First-principles data

TlLuSe₂ (space group R3̄m, No. 166)
functional: rev-vdW-DF2
formation energy: -1.34 eV per atom

Rb₂NpO₄ (space group I4/mmm, No. 139)
functional: r2SCAN meta-GGA
formation energy: -2.71 eV per atom

Ba₂HfS₄ (space group I4/mmm, No. 139)
functional: r2SCAN meta-GGA
formation energy: -2.24 eV per atom

Cd(OH)₂ (space group Cm, No. 8)
functional: r²SCAN+D4
formation energy: -1.19 eV per atom
expt.: Cd(OH)2 (P-3m1): formation enthalpy -133.26 kcal/mol (298 K)